Computed values

With PBEsol ΔSCF on r2SCAN+rVV10 geometries, we obtain for a C atom (in C4H13HfN2; bonded to 3 H and N; one of 4 alike) of the adsorbed product of the step O-Hf(NMe2)3* → O-HfH(NMe2)2* + MeN=CH2 (earlier: Hf(NMe2)4 binds at O-H and loses NMe2 as HNMe2) on monoclinic HfO<sub>2</sub>(-111) hydroxylated to 2.3 bridged and 2.3 terminal OH groups/nm² (adsorbed at a surface density of 0.76 × 10¹⁴ per cm²) (remark: not checked against measurements; the product may have lower forms) a core-level C 1s binding-energy shift relative to C bonded to 3 H and N in gaseous Hf(NMe2)4, a mean over 8 such atoms of -0.27 eV. Calculations on a C atom (bonded to H, 2 C and Hf; one of 10 alike) of intact adsorbed HfCp2Cl2 on dried a-SiO<sub>2</sub> with strained, exposed Si atoms and 1.4 free OH groups per nm² (adsorbed at a surface density of 0.69 × 10¹⁴ per cm²) with HSE06 ΔSCF on r2SCAN+rVV10 geometries (remark: not checked against measurements; one small patch, and a learned potential made the glass; the surface is metastable, as it has a lower form) yield a core-level C 1s binding-energy shift (relative to C bonded to H, 2 C and Hf in gaseous HfCp2Cl2) of 0.60 eV.